Ti3Fe2Cu (P4/mmm) / r2SCAN / interband ε2 (3 eV) 19 / interband ε2 (5 eV) 9.9
Sr2Rh4ZnAs3 (P-4m2) / r2SCAN / interband ε2 (0.5 eV) 47 / interband ε2 (0.75 eV) 35 / interband ε2 (1 eV) 30 / interband ε2 (1.25 eV) 27 / interband ε2 (1.5 eV) 21 / interband ε2 (2 eV) 15
BaPd9Ge2 (I41/amd) / r2SCAN / interband ε2 (3 eV) 12 / interband ε2 (5 eV) 4.3
TiIrIn (C2/m) / r2SCAN / interband ε2 (0.5 eV) 62 / interband ε2 (0.75 eV) 38 / interband ε2 (1 eV) 25 / interband ε2 (1.25 eV) 23 / interband ε2 (1.5 eV) 20 / interband ε2 (2 eV) 19
Ce2Ni2In (P4/mbm) / r2SCAN / interband ε2 (0.5 eV) 60 / interband ε2 (0.75 eV) 49 / interband ε2 (1 eV) 36 / interband ε2 (1.25 eV) 33 / interband ε2 (1.5 eV) 27 / interband ε2 (2 eV) 21
Ag5Al3 (Fmm2) / r2SCAN / interband ε2 (3 eV) 7.7 / interband ε2 (5 eV) 3.6
Ca2In7Sn2 (C2/m) / r2SCAN / interband ε2 (3 eV) 8.5 / interband ε2 (5 eV) 3.2
Au6InAl (C2/m) / r2SCAN / interband ε2 (0.5 eV) 72 / interband ε2 (0.75 eV) 54 / interband ε2 (1 eV) 34 / interband ε2 (1.25 eV) 22 / interband ε2 (1.5 eV) 17 / interband ε2 (2 eV) 12
Zr2Ru5ZnSi2 (P4/mbm) / r2SCAN / interband ε2 (0.5 eV) 47 / interband ε2 (0.75 eV) 19 / interband ε2 (1 eV) 15 / interband ε2 (1.25 eV) 22 / interband ε2 (1.5 eV) 24 / interband ε2 (2 eV) 24
Mg5In (Cm) / r2SCAN / interband ε2 (3 eV) 3.1 / interband ε2 (5 eV) 0.61
PtBi2Te (Pnma) / r2SCAN+rVV10 / interband ε2 (3 eV) 17 / interband ε2 (5 eV) 7.1
BaLa2Ag2Sn2 (R-3m) / r2SCAN / interband ε2 (0.5 eV) 15 / interband ε2 (0.75 eV) 9.2 / interband ε2 (1 eV) 12 / interband ε2 (1.25 eV) 21 / interband ε2 (1.5 eV) 27 / interband ε2 (2 eV) 27
TiPd5Au6 (Cmmm) / r2SCAN / interband ε2 (3 eV) 13 / interband ε2 (5 eV) 5.3
ScMo3 (Immm) / r2SCAN / interband ε2 (0.5 eV) 86 / interband ε2 (0.75 eV) 53 / interband ε2 (1 eV) 48 / interband ε2 (1.25 eV) 41 / interband ε2 (1.5 eV) 39 / interband ε2 (2 eV) 32
SrBiAuSe3 (P21/m) / r2SCAN+rVV10 / interband ε2 (3 eV) 13 / interband ε2 (5 eV) 7.6
PtSi (P4/nmm) / r2SCAN / interband ε2 (3 eV) 16 / interband ε2 (5 eV) 11
ordered Sn2Se0.5S2.5 (C2/m) / r2SCAN+rVV10 / interband ε2 (3 eV) 8.4 / interband ε2 (5 eV) 10
FeIr6Ga (P4/mmm) / r2SCAN / interband ε2 (0.5 eV) 144 / interband ε2 (0.75 eV) 68 / interband ε2 (1 eV) 53 / interband ε2 (1.25 eV) 56 / interband ε2 (1.5 eV) 49 / interband ε2 (2 eV) 43
Pd5Sn2 (Ibam) / r2SCAN / interband ε2 (3 eV) 9.1 / interband ε2 (5 eV) 5.8
Sr2Rh4Ge3Sb (P-4m2) / r2SCAN / interband ε2 (3 eV) 8.9 / interband ε2 (5 eV) 6.1
Sr3Ga2Si2 (Immm) / r2SCAN / interband ε2 (0.5 eV) 3.5 / interband ε2 (0.75 eV) 4.6 / interband ε2 (1 eV) 10 / interband ε2 (1.25 eV) 10 / interband ε2 (1.5 eV) 8.6 / interband ε2 (2 eV) 13
LaNiIr (C2/m) / r2SCAN / interband ε2 (0.5 eV) 67 / interband ε2 (0.75 eV) 45 / interband ε2 (1 eV) 40 / interband ε2 (1.25 eV) 31 / interband ε2 (1.5 eV) 28 / interband ε2 (2 eV) 26
HfZn2Ge2 (Cmcm) / r2SCAN / interband ε2 (3 eV) 22 / interband ε2 (5 eV) 10
MnPt5Ge (P4/mmm) / r2SCAN / interband ε2 (3 eV) 17 / interband ε2 (5 eV) 6.6